Calculated properties

We ran r²SCAN on InNb<sub>5</sub>C<sub>2</sub> [Immm, no. 71] and found that its theoretical E<sub>g</sub> is 0.00 eV.

When the (01-12) facet of Fe<sub>12</sub>As<sub>5</sub> [R32, no. 155] is calculated with r2SCAN+rVV10, the surface formation energy is 1.36 J m-2.

We ran r2SCAN, with independent particles on Au<sub>6</sub>CuMg<sub>5</sub> [Immm, no. 71] and found that its optical constant k of the film at 193 nm is 1.39 and its film RI at 193 nm is 1.06.

When Bi<sub>4</sub>Mg<sub>5</sub>Ba [P-3m1, no. 164] is calculated with HSE06, the theoretical min. direct gap is 0.66 eV.